First-principles data

BaSrTiSnO6 (space group Pmm2) | rigid-ion Morse (force field) (remark: doubtful: the cell and its end members may not have kept one structure) | E_mix (ref. Ba2TiSnO6 and Sr2TiSnO6, both P4mm) 1.851 meV atom⁻¹